UNi2Ga (P63/mmc): calculated and measured properties

Band gap. Calculations give 0.00 eV with r2SCAN meta-GGA. In the lab it is 0 eV (ZrPt2Al type, a metal, no gap).